We ran GGA-PBEsol on PdBi2 (Pa-3) (remark: without LO-TO splitting) and found that its highest phonon wavenumber at q = 0 (without LO–TO splitting) is 162 cm^-1.
We ran r²SCAN on TiNiIrSn (I-4m2) (on the lattice of TiIrRhSn) and found that its net magnetic moment μ is 0.26 Bohr magnetons per atom.
We ran ωB97X on La2Tl2SSe3 (P3m1) and found that its calculated Eg^dir is 7.160 eV.
When YFe2Ga2C (P4/mmm) is calculated with GGA-PBEsol, the electronic DOS in a window of about ±0.2 eV centered on the Fermi energy is 0.612 states/eV per atom, the VRH shear modulus G is 115.9 GPa, the Young's modulus E in the Hill approximation is 283.5 GPa, the second-order elastic constant C11 is 370.9 GPa, the second-order elastic constant C12 is 109.2 GPa and the second-order elastic constant C13 is 87.36 GPa.
We ran MS-B86bl on ScCu4Al (F-43m) and found that its electronic DOS in a window of about ±0.2 eV centered on the Fermi energy is 0.161 states/eV per atom.
When Ga4Se7S (P1) is calculated with DD-r²SCANH, the calculated band-gap energy is 1.91 eV.
When AlGa3N2P2 (P3m1) is calculated with r²SCAN-L, the calculated band-gap energy is 0.00 eV.
When CaHfN2 (P4/nmm) is calculated with r²SCAN+SOC, the atomic volume is 15.7 Å³/atom.
We ran HSE03 on MgPd2Cd (Fm-3m) (on the lattice of MgPd2Cu) and found that its electronic DOS in a window of about ±0.2 eV centered on the Fermi energy is 0.325 states/eV per atom and its mean Fermi velocity ⟨vF⟩ is 9.388 10⁵ m/s.
When lanthanum copper oxytelluride (P4/nmm) (on the lattice of AcCuOTe) is calculated with HISS (remark: without LO-TO splitting), the highest phonon wavenumber at q = 0 (without LO–TO splitting) is 410 cm^-1.
When Be2SSe (I-42d) (at 12 GPa) is calculated with r²SCAN, the static dielectric constant is 6.9.
We ran HSE on Hg2CdSTe2 (Cm) and found that its calculated Eg^dir is 0.356 eV and its directional harmonic mean hole mass ⟨1/mh*⟩⁻¹ is 0.091 m_0.
We ran r²SCAN on TiMoAlN (P-6m2) and found that its ΔEf is -0.79 eV per atom.
When Na2PbSnCl6 (R3) (-3% uniaxial strain along [0001], other dimensions held) is calculated with r²SCAN, the static dielectric constant is 19.0.
We ran OFR2 on 2H-barium nickelate (P63/mmc) (-3% uniaxial strain along [0001], other dimensions held) and found that its elastic strain energy is 10.35 meV/atom and its stress along the uniaxial loading direction (positive for tension) is -8.504 GPa.
We ran HSE on Ge4RuP4 (P1) and found that its atomic volume is 18.0 Å³/atom.